Simulation summary

According to SevenNet-0 (machine-learned potential), AgInGa4S4Se4 (space group P-42m) has a volume per atom of 25.0 Å^3/atom. According to r²SCAN, RbLiZnSe2 (space group I-4m2) has a volume per atom of 24.4 Å^3/atom. At the DFT-LDA level, Be3ZnSe4 (space group P-43m) (at p = 8 GPa) shows a volume per atom of 16.3 Å^3/atom. At the DFT-LDA level, Hf3O (space group R-3c) shows a volume per atom of 16.2 Å^3/atom.